Simulation summary

Y3Rh2Si4 in C2/m by DFT (r2SCAN) -> distance between the nearest rhodium and silicon atoms 2.36 Å, distance between the nearest yttrium and silicon atoms 2.88 Å